Computed values

Ge-Ge bond-breaking attack of HF$_{2}$⁻(aq) on the GeH(GeH$_{3}$)$_{2}$-GeH$_{3}$ cluster model of germanium, 3 additional explicit water molecules, 1 M etchant, direct pathway without adduct formation by ωB97M-V/SMD//B3LYP-D4 (remark: this method missed its lab check; ωB97M-V's barriers for Ge and SiGe are far above those from measured etch rates) → gas-phase electronic contribution to the activation free energy at 25 °C 34.7 kJ/mol, implicit solvation term in ΔG‡ (25 °C) 67.0 kJ/mol, zero-point component ΔE$_{ZPE}$ of the Gibbs activation energy at 25 °C 2.7 kJ/mol, thermal enthalpy part of the Gibbs energy barrier at 25 °C 4.2 kJ/mol, entropy correction (-TΔS) to the Gibbs activation energy at 25 °C 47.7 kJ/mol
a-SiO$_{2}$ slab with 4.1 surface OH per nm², reaction O-H* + WF6 → O-WF5* + HF at a full inhibitor layer of (dimethylamino)trimethylsilane (bound by SiMe3(NMe2) + H* → SiC3H9* + C2H7N; 2.8 per nm²), 10 Pa gas pressure, 1.45 nm² cell by transition-state theory on rev-vdW-DF2//r2SCAN+rVV10 (remark: not checked against measurements; one patch of a glass that a learned potential made; the slab has a lower form; with estimated vibrations) → log10 k$_{fwd}$ (k$_{fwd}$ in s⁻¹, adsorbed reactant) at 400 °C -3.6